First-principles data

compound, case, method, remark, result
amorphous indium gallium oxide (In:Ga = 2:1 in atomic ratio) with interstitial oxygen, "at a site where it rests at charge 0 as a peroxide ion, with O bonded to Ga at 1.88 Å, In at 2.39 Å, and O bonded to Ga at 1.90 Å, In at 2.23 Å", HISS, "a learned potential made the glass; not checked against measurements, and a related check on crystals missed; one site in one model", transition level (0/2−) below Ec 1.24 eV; transition level (0/2−) above Ev 1.89 eV
amorphous HfO₂ film surface with an areal OH density of 6.7/nm², "HfCl4 adsorbed on a full inhibitor layer of ethanol (bound by EtOH + OH* → C2H5O* + H2O; 5.9 per nm²), 1.19 nm² cell, gas at 10 Pa", transition-state theory on optB88-vdW//r²SCAN+rVV10, not checked against measurements; one patch of a glass that a learned potential made; with estimated vibrations, "log10 of the equilibrium fractional coverage of the molecular (non-dissociated) precursor state at 250 °C, ignoring its reactions -6.4"